[GW (G₀W₀@LDA)] Ga₂AlP₃ in P3m1: computed energy band gap = 2.3 eV
[PBEsol] CsSnBrI2 perovskite in P4/mmm, +0.75% biaxial strain in the (001) plane: V/N = 45 Å³ per atom
[PBE+U] Fe₃CoZr₂O₈ in C2/c: V/N = 12 Å³ per atom
[PBEsol] Ag₃LiS₂ in Ibam, +1.5% [100] uniaxial strain: maximum distance from Li to its first-shell neighbors = 2.420 Å